Simulation summary

When MnTe6O13 (space group R-3) (temp. 300 K) is calculated with r2SCAN+U, the phonon thermal conductivity in the a direction inside one 100 nm grain is 1.3 W/m-K, the b-axis κph within one 100 nm crystallite is 1.3 W/m-K and the c-axis κph within one 100 nm crystallite is 0.98 W/m-K.

We ran DFT (r2SCAN) on La5Y3O12 (space group I212121) (temp. 300 K) and found that its phonon thermal conductivity in the a direction inside one 100 nm grain is 3.1 W/m-K, its b-axis κph within one 100 nm crystallite is 3.1 W/m-K and its c-axis κph within one 100 nm crystallite is 3.0 W/m-K.

When Mg2SiSe4 (space group Pnma) (temp. 300 K) is calculated with DFT (r2SCAN), the phonon thermal conductivity in the a direction inside one 100 nm grain is 1.4 W/m-K, the b-axis κph within one 100 nm crystallite is 1.9 W/m-K and the c-axis κph within one 100 nm crystallite is 2.7 W/m-K.

We ran r2SCAN+rVV10 on CsErSiS4 (space group P212121) (at 300 K) and found that its phonon thermal conductivity in the a direction inside one 100 nm grain is 0.85 W/m-K, its b-axis κph within one 100 nm crystallite is 1.3 W/m-K and its c-axis κph within one 100 nm crystallite is 0.39 W/m-K.

We ran r2SCAN+rVV10 on Ba2Ca2Sb2O (space group I4/mmm) (temp. 600 K) and found that its phonon thermal conductivity in the a direction inside one 100 nm grain is 1.6 W/m-K, its b-axis κph within one 100 nm crystallite is 1.6 W/m-K and its c-axis κph within one 100 nm crystallite is 0.55 W/m-K.

We ran r2SCAN+U on Mn3B7O13F (space group R3c) (at 300 K) and found that its phonon thermal conductivity in the a direction inside one 100 nm grain is 4.7 W/m-K, its b-axis κph within one 100 nm crystallite is 4.7 W/m-K and its c-axis κph within one 100 nm crystallite is 5.2 W/m-K.

When gallium antimonate (space group P21/c) (temp. 600 K) is calculated with DFT (r2SCAN), the phonon thermal conductivity in the a direction inside one 100 nm grain is 6.5 W/m-K, the b-axis κph within one 100 nm crystallite is 5.8 W/m-K and the c-axis κph within one 100 nm crystallite is 7.3 W/m-K.

We ran r2SCAN+U on MgMnGe2O6 (space group C2/c) (temp. 600 K) and found that its phonon thermal conductivity in the a direction inside one 100 nm grain is 2.9 W/m-K, its b-axis κph within one 100 nm crystallite is 2.5 W/m-K and its c-axis κph within one 100 nm crystallite is 3.9 W/m-K.

When double perovskite Sr2TbRuO6 (temp. 300 K) is calculated with DFT (r2SCAN), the phonon thermal conductivity in the a direction inside one 100 nm grain is 2.3 W/m-K, the b-axis κph within one 100 nm crystallite is 2.3 W/m-K and the c-axis κph within one 100 nm crystallite is 2.3 W/m-K.

We ran r2SCAN+rVV10 on BaSrMnS3 (space group Pnma) (temp. 300 K) and found that its phonon thermal conductivity in the a direction inside one 100 nm grain is 1.1 W/m-K, its b-axis κph within one 100 nm crystallite is 2.2 W/m-K and its c-axis κph within one 100 nm crystallite is 0.97 W/m-K.

We ran DFT (r2SCAN) on Cu2MgCr4S8 (space group R-3m) (at 600 K) and found that its phonon thermal conductivity in the a direction inside one 100 nm grain is 1.2 W/m-K, its b-axis κph within one 100 nm crystallite is 1.2 W/m-K and its c-axis κph within one 100 nm crystallite is 1.2 W/m-K.

We ran DFT (r2SCAN) on gallium iodate (space group P63) (temp. 300 K) and found that its phonon thermal conductivity in the a direction inside one 100 nm grain is 1.4 W/m-K, its b-axis κph within one 100 nm crystallite is 1.4 W/m-K and its c-axis κph within one 100 nm crystallite is 1.4 W/m-K.

When ScOBr (space group Pmmn) (at 300 K) is calculated with r2SCAN+rVV10, the phonon thermal conductivity in the a direction inside one 100 nm grain is 7.5 W/m-K, the b-axis κph within one 100 nm crystallite is 6.8 W/m-K and the c-axis κph within one 100 nm crystallite is 0.43 W/m-K.

We ran DFT (r2SCAN) on AgMgPt2O6 (space group Cmmm) (temp. 300 K) and found that its phonon thermal conductivity in the a direction inside one 100 nm grain is 8.0 W/m-K, its b-axis κph within one 100 nm crystallite is 6.1 W/m-K and its c-axis κph within one 100 nm crystallite is 17 W/m-K.

When YMgScSe4 (space group Imma) (temp. 600 K) is calculated with r2SCAN+rVV10, the phonon thermal conductivity in the a direction inside one 100 nm grain is 1.8 W/m-K, the b-axis κph within one 100 nm crystallite is 1.9 W/m-K and the c-axis κph within one 100 nm crystallite is 1.7 W/m-K.

We ran DFT (r2SCAN) on Mg2MnAl3S8 (space group R-3m) (temp. 600 K) (remark: metallic, and in good metals electrons carry most of the heat; the lattice part leaves out scattering by electrons, so may be too high) and found that its phonon thermal conductivity in the a direction inside one 100 nm grain is 2.6 W/m-K, its b-axis κph within one 100 nm crystallite is 2.6 W/m-K and its c-axis κph within one 100 nm crystallite is 2.4 W/m-K.

We ran DFT (r2SCAN) on Ag2CdO4 (space group I41/a) (at 600 K) and found that its phonon thermal conductivity in the a direction inside one 100 nm grain is 2.6 W/m-K, its b-axis κph within one 100 nm crystallite is 2.6 W/m-K and its c-axis κph within one 100 nm crystallite is 2.8 W/m-K.

When As2OS2 (space group P1) (temp. 300 K) is calculated with r2SCAN+rVV10, the phonon thermal conductivity in the a direction inside one 100 nm grain is 1.5 W/m-K, the b-axis κph within one 100 nm crystallite is 0.89 W/m-K and the c-axis κph within one 100 nm crystallite is 1.6 W/m-K.

When orthorhombic CaHfO3 (space group Pnma) (at 300 K) is calculated with DFT (r2SCAN), the phonon thermal conductivity in the a direction inside one 100 nm grain is 3.3 W/m-K, the b-axis κph within one 100 nm crystallite is 3.7 W/m-K and the c-axis κph within one 100 nm crystallite is 3.5 W/m-K.

We ran r2SCAN+rVV10 on Sr6SeS5 (space group C2/m) (temp. 600 K) and found that its phonon thermal conductivity in the a direction inside one 100 nm grain is 2.6 W/m-K, its b-axis κph within one 100 nm crystallite is 2.5 W/m-K and its c-axis κph within one 100 nm crystallite is 2.7 W/m-K.

We ran DFT (r2SCAN) on K2Mn3S4 (space group P2/c) (temp. 300 K) and found that its phonon thermal conductivity in the a direction inside one 100 nm grain is 0.77 W/m-K, its b-axis κph within one 100 nm crystallite is 1.2 W/m-K and its c-axis κph within one 100 nm crystallite is 1.2 W/m-K.

We ran r2SCAN+U+rVV10 on Mn5SnO12 (space group C2/m) (temp. 600 K) and found that its phonon thermal conductivity in the a direction inside one 100 nm grain is 22 W/m-K, its b-axis κph within one 100 nm crystallite is 20 W/m-K and its c-axis κph within one 100 nm crystallite is 1.4 W/m-K.

When CsMnF4 (space group P4/n) (temp. 300 K) is calculated with r2SCAN+U, the phonon thermal conductivity in the a direction inside one 100 nm grain is 1.1 W/m-K, the b-axis κph within one 100 nm crystallite is 1.1 W/m-K and the c-axis κph within one 100 nm crystallite is 0.54 W/m-K.

When Cs2SnS3 (space group C2/m) (temp. 300 K) is calculated with r2SCAN+rVV10, the phonon thermal conductivity in the a direction inside one 100 nm grain is 0.37 W/m-K, the b-axis κph within one 100 nm crystallite is 0.56 W/m-K and the c-axis κph within one 100 nm crystallite is 0.36 W/m-K.

When LiMgAlH6 (space group P321) (temp. 300 K) is calculated with DFT (r2SCAN), the phonon thermal conductivity in the a direction inside one 100 nm grain is 5.9 W/m-K, the b-axis κph within one 100 nm crystallite is 5.9 W/m-K and the c-axis κph within one 100 nm crystallite is 7.2 W/m-K.

When Mn4RhS8 (space group C2/m) (temp. 600 K) is calculated with DFT (r2SCAN), the phonon thermal conductivity in the a direction inside one 100 nm grain is 2.0 W/m-K, the b-axis κph within one 100 nm crystallite is 2.6 W/m-K and the c-axis κph within one 100 nm crystallite is 2.1 W/m-K.

We ran r2SCAN+U on γ-manganese dioxide (space group C2/m) (temp. 300 K) and found that its phonon thermal conductivity in the a direction inside one 100 nm grain is 19 W/m-K, its b-axis κph within one 100 nm crystallite is 53 W/m-K and its c-axis κph within one 100 nm crystallite is 16 W/m-K.

When CuGa5S8 (space group P-42m) (at 300 K) is calculated with DFT (r2SCAN), the phonon thermal conductivity in the a direction inside one 100 nm grain is 5.1 W/m-K, the b-axis κph within one 100 nm crystallite is 5.1 W/m-K and the c-axis κph within one 100 nm crystallite is 2.8 W/m-K.

We ran r2SCAN+rVV10 on BaIn2P2 (space group P63/mmc) (at 600 K) and found that its phonon thermal conductivity in the a direction inside one 100 nm grain is 2.6 W/m-K, its b-axis κph within one 100 nm crystallite is 2.6 W/m-K and its c-axis κph within one 100 nm crystallite is 1.6 W/m-K.

We ran r2SCAN+rVV10 on GaGeAsSe (space group P3m1) (temp. 600 K) and found that its phonon thermal conductivity in the a direction inside one 100 nm grain is 7.4 W/m-K, its b-axis κph within one 100 nm crystallite is 7.4 W/m-K and its c-axis κph within one 100 nm crystallite is 0.59 W/m-K.

We ran DFT (r2SCAN) on SnSi2O6 (space group C2/c) (temp. 600 K) and found that its phonon thermal conductivity in the a direction inside one 100 nm grain is 3.7 W/m-K, its b-axis κph within one 100 nm crystallite is 3.7 W/m-K and its c-axis κph within one 100 nm crystallite is 6.3 W/m-K.

We ran r2SCAN+rVV10 on Rb2NaRhCl6 (space group P-3m1) (temp. 300 K) and found that its phonon thermal conductivity in the a direction inside one 100 nm grain is 0.59 W/m-K, its b-axis κph within one 100 nm crystallite is 0.59 W/m-K and its c-axis κph within one 100 nm crystallite is 0.91 W/m-K.